{"compound": "NiAlGe", "space_group": "F-43m, No. 216", "system": "+2.4% uniaxial strain along [110]", "method": "HSE06 hybrid DFT", "volume per atom [Å³/atom]": 14.7}
{"compound": "Rb2CrF5", "space_group": "P4/mmm, No. 123", "method": "PBEsol+U", "largest atomic spin magnetic moment [Bohr magnetons]": 2.922}